Simulation summary

At the PBEsol on HSE06 geometries level, the W_Si defect in zincblende silicon carbide (3C polytype, charge +1, spin 1/2, about D2d symmetry, nucleus: C with 3 Si at 1.89 to 1.91 Å and 1 W at 1.99 Å, 1.99 Å from the atom with the most spin, mean of 4 alike) (remark: not a gapped ground state in this method) shows a ¹³C Fermi contact term a of -9.02 MHz, an axial component b of the carbon-13 hyperfine tensor (A∥ = a + 2b) of 1.17 MHz and an atomic spin population (Voronoi partitioning) of 0.027 electrons. According to DFT-HSE06, Zn on C's site in C (Fd-3m) (charge -1, spin 1/2, about C3v symmetry, nucleus: C with 4 C at 1.53 to 1.55 Å, 2.35 Å from the atom with the most spin, mean of 3 alike) has a ¹³C Fermi contact term a of 29.0 MHz, an axial component b of the carbon-13 hyperfine tensor (A∥ = a + 2b) of 4.79 MHz, an atomic spin population (Voronoi partitioning) of 0.036 electrons, a N_s↑ − N_s↓ in the atom's PAW sphere of 0.005 electrons and a local p-channel spin population (PAW-sphere projection) of 0.024 electrons.